Simulation summary

According to harmonic transition-state theory on optB88-vdW//rev-vdW-DF2, the I-transfer step from adsorbed MoI2 to the Mo(321) surface, MoI2* → MoI* + I* (remark: the same calculation in rev-vdW-DF2 missed its lab check on barriers; DFT didn't follow the whole path) has a log₁₀ of the forward rate constant k_f (s⁻¹) at 200 °C of 9.9, a log₁₀ of the forward rate constant k_f (s⁻¹) at 300 °C of 10.3, a log₁₀ of the forward rate constant k_f (s⁻¹) at 400 °C of 10.6 and a log10 of the reverse rate coefficient in s⁻¹ per surface site at 300 °C, for unit coverages of the reacting species of 10.8. At the harmonic transition-state theory on rev-vdW-DF2 level, the reaction hfac* + HI* → Hhfac* + I* on Ru(0001) (Hhfac: hexafluoroacetylacetone (enol), hfac: hexafluoroacetylacetonate) (remark: this method missed its lab check on barriers; a lower minimum lies just before the saddle) shows a log10 of the forward rate constant in s⁻¹ at 200 °C, per site at unit coverages of 13.0, a log10 of the forward rate constant in s⁻¹ at 300 °C, per site at unit coverages of 13.1 and a log10 of the forward rate constant in s⁻¹ at 400 °C, per site at unit coverages of 13.1.